DFT results

Crystal	Symmetry	Functional	DOS within ~0.4 eV of E_F [states/eV per atom]
V6Ni3Pt	Amm2	r²SCAN	0.903